Computed values

LDA on r2SCAN+rVV10 geometries predicts that a shorted capacitor of tetragonal (P4mm) PbTiO3 (001) between Au(001) electrodes (17 cation planes thick, ending in PbO, fcc Au strained to fit the film, abrupt single-domain model) (remark: not checked against measurements; the electrode is strained by up to 5.7%; a band edge may be pinned at the Fermi level) has an internal electric field along the film normal (positive along the polarization) of -3.1 MV/cm.

PBEsol on r2SCAN+rVV10 geometries predicts that a shorted metal-ferroelectric-metal structure of Pca2_1 ZrO<sub>2</sub>(001) with W(110) as top and bottom electrodes (8 cation planes (abrupt, single domain), bcc tungsten strained to the film, P with respect to cubic fluorite, 1/2 O vacancy and 1/2 F addition per outermost cation at the top interface, P pointing toward the top interface) (remark: not checked against measurements) has an internal electric field along the film normal (positive along the polarization) of -0.2 MV/cm.

PBEsol on r2SCAN+rVV10 geometries predicts that a shorted capacitor of wurtzite Al0.67Sc0.33N (0001) between Mo(110) electrodes (8 cation planes thick, ordered alloy with zigzag chains of the rarer cation, at +1% biaxial strain, bcc Mo strained to fit the film, abrupt single-domain model) (remark: not checked against measurements) has an internal electric field along the film normal (positive along the polarization) of 1.7 MV/cm.

r2SCAN+rVV10 predicts that a shorted metal-ferroelectric-metal structure of Pca2_1 HfO<sub>2</sub>(001) with Mo(110) as top and bottom electrodes (8 cation planes thick, bcc Mo strained to fit the film, abrupt single-domain model, polarization counted from cubic fluorite, with 1/2 O removed and 1/2 N added for each outermost cation at its top interface, polarized away from the top interface) (remark: not checked against measurements) has an internal electric field along the film normal (positive along the polarization) of 1.6 MV/cm.

PBEsol on r2SCAN+rVV10 geometries gives a shorted capacitor of tetragonal (P4mm) KNbO3 (001) between VN(001) electrodes (17 cation planes thick, ending in KO, rock-salt VN strained to fit the film, started as one domain, polarity named as it started) (remark: not checked against measurements; the film split into two opposed domains, so its polarization and field are only means; carriers spilled into the film in r2SCAN+rVV10, so barriers and fields reflect a pinned band edge, not the interface; rough, as the potential in the film isn't linear) an internal electric field along the film normal (positive along the polarization) of -0.1 MV/cm.